First-principles data

Within PET-OMAD-S (machine-learned potential), wurtzite gallium(III) arsenide (-1.5% biaxial strain in the (11-20) plane) is found to have an energy relative to the unstrained structure of 4.126 meV atom⁻¹ and a mean biaxial stress (tension positive) of -1.972 GPa.
HgSb2SeSCl2 [Cm] (+2% biaxial strain in the (100) plane) was studied in GGA-PBEsol, where its energy relative to the unstrained structure equals 1.902 meV atom⁻¹ and its mean biaxial stress (tension positive) equals 0.696 GPa.